DFT results

DFT-r2SCAN run on InAl₃P₂As₂ (010) surface [Cm, monoclinic], 8.0-Å-thick slab finished: surface energy σ = 0.8 J m⁻²
DFT-r2SCAN run on AgSO₄ [P-1, triclinic] finished: N(E) within ~0.4 eV of EF = 0.316 states/eV per atom